Simulation summary

compound	symmetry	theory	surface energy γ [J/m²]
(110) ordered Sn0.125Ge0.875 surface	P-43m	r2SCAN	1.05